{"compound": "SF4Cl⁺ formation from gaseous SF5Cl⁺ by neutral loss of F", "method": "ωB97M-V//ωB97X-D3(BJ)", "remark": "not checked against measurements", "E_diss at 0 K [eV]": 1.37}
{"compound": "Cl⁻ + NbF3Cl dissociation channel of isolated NbF3Cl2⁻", "method": "ωB97M-V//ωB97X-D3(BJ)", "remark": "not checked against measurements", "E_diss at 0 K [eV]": 2.66}
{"compound": "gas-phase dissociation RhCp(cod)⁻ → RhCp⁻ + cod", "system": "cod: 1,5-cyclooctadiene", "method": "ωB97M-V//ωB97X-D3(BJ)", "remark": "not checked against measurements; the ion is at best metastable", "E_diss at 0 K [eV]": 2.61}
{"compound": "breakup of free Pt(CO)3(NH3)⁺ into the CO⁺ fragment ion and its neutral partner Pt(CO)2(NH3)", "method": "ωB97M-V//ωB97X-D3(BJ)", "remark": "not checked against measurements", "E_diss at 0 K [eV]": 7.48}
{"compound": "gas-phase dissociation CH2SiMe3⁺ (rearranged) → SiMe3 + CH2⁺", "system": "parent molecule: trimethylsilylmethyl radical", "method": "ωB97M-V//ωB97X-D3(BJ)", "remark": "not checked against measurements", "E_diss at 0 K [eV]": 8.36}
{"compound": "gas-phase dissociation HfEt⁺ (rearranged) → Hf + C2H5⁺", "method": "ωB97M-V//ωB97X-D3(BJ)", "remark": "not checked against measurements; spin-contaminated; an atom's spin-orbit lowering may be too small", "E_diss at 0 K [eV]": 4.44}
{"compound": "gas-phase dissociation TeH(NEtMe)⁻ (in loosely held pieces) → Te(NEtMe) + H⁻", "method": "ωB97M-V//ωB97X-D3(BJ)", "remark": "not checked against measurements", "E_diss at 0 K [eV]": 2.45}
{"compound": "gas-phase dissociation InPhCl2⁻ → InPhCl⁻ + Cl", "method": "ωB97M-V//ωB97X-D3(BJ)", "remark": "not checked against measurements", "E_diss at 0 K [eV]": 3.30}
{"compound": "gas-phase dissociation MgEt(OH)⁺ → MgEt + OH⁺", "method": "ωB97M-V//ωB97X-D3(BJ)", "remark": "not checked against measurements", "E_diss at 0 K [eV]": 9.41}
{"compound": "gas-phase dissociation GeMe3(OSiMe3)⁺ → GeMe2(OSiMe3)⁺ + CH3", "method": "ωB97M-V//ωB97X-D3(BJ)", "remark": "not checked against measurements", "E_diss at 0 K [eV]": 0.80}
{"compound": "removal of one neutral bromine atom from gaseous MoOClBr⁻ to leave MoOCl⁻", "method": "ωB97M-V//ωB97X-D3(BJ)", "remark": "not checked against measurements; a ground state's spin is unsure", "E_diss at 0 K [eV]": 4.44}
{"compound": "gas-phase dissociation AlCl3(SMe2)⁺ (in loosely held pieces) → AlCl2(SMe2)⁺ + Cl", "method": "ωB97M-V//ωB97X-D3(BJ)", "remark": "not checked against measurements", "E_diss at 0 K [eV]": 1.79}
{"compound": "gas-phase dissociation SiMe2Br⁺ → SiMe2 + Br⁺", "method": "ωB97M-V//ωB97X-D3(BJ)", "remark": "not checked against measurements", "E_diss at 0 K [eV]": 8.08}
{"compound": "I⁻ + MoI4 dissociation channel of isolated MoI5⁻", "method": "ωB97M-V//ωB97X-D3(BJ)", "remark": "not checked against measurements; unsure, as CCSD(T) disagrees", "E_diss at 0 K [eV]": 1.88}
{"compound": "the gas-phase dissociation HfH2F⁻ → HfH2 + F⁻", "method": "ωB97M-V//ωB97X-D3(BJ)", "remark": "not checked against measurements; spin-contaminated", "E_diss at 0 K [eV]": 4.31}
{"compound": "the gas-phase dissociation Ti(SiMe3)Cl3⁻ → Ti(SiMe3)Cl2⁻ + Cl", "method": "ωB97M-V//ωB97X-D3(BJ)", "remark": "not checked against measurements", "E_diss at 0 K [eV]": 4.77}